At the ωB97M-V/C-PCM//B3LYP-D4 level, H3PO4 attack on a GaCl2(H2O)-AsH2 cluster representing GaAs with Ga–As bond rupture in aqueous medium (extra explicit waters: 3, etchant: 1 M, path: new group binds to the metal first) (remark: this method missed its lab check; the metal has fewer neighbors than in many solids, so may react far more easily than its film; the metal may hold too few waters; ωB97M-V's barriers on metals are below measured ones) shows a Gibbs energy barrier at 25 °C (largest rise from the reactants or any minimum reached first) of 76.9 kJ/mol and a log10 of the Eyring rate per bond in s⁻¹ (25 °C, 1 mol/L of etchant) of -0.7.

According to HSE06 (relaxed in HSE06), substitutional F at the O site in low-density amorphous InGaZnO4 (ρ = 4.75 g/cm³) (EF at the CBM, chemical potentials referenced to ½F2 and ½O2) (remark: a learned potential made the glass; not checked against measurements) has a standard deviation over sites of the formation energy (charge +1) of 0.28 eV.